Crystal  Symmetry  Case  Functional  Remark  Density of states within about 0.2 eV of the Fermi energy [states/eV per atom]
CrRh2  P6_3/mmc  -  r2SCAN+rVV10  -  0.734
copper germanium telluride  Imm2  (010) facet, 12.6 Å film  HSE12s  -  0.062
MgSnP  -  (100) film, about 9 Å thick (on the ordered crystal's own axes)  PBEsol  doubtful  0.299
Ru2IrSi3  P4/mmm  (101) facet, 5.6 Å film  r2SCAN  doubtful  0.404
TaWSi  Ima2  -  vdW-DF-cx  -  0.721
Ru2CoAl3  P4/mmm  (101) surface, 13.9 Å film  HSE06  doubtful: the cells may be in different spin or electronic states, so their differences needn't come from the stated change  0.371
Ta2Pd4Au3  C2/m  -  r2SCAN  -  0.303
Hf4CoBi2  I4/mcm  (101) facet, 11.5 Å film  PBEsol  -  0.859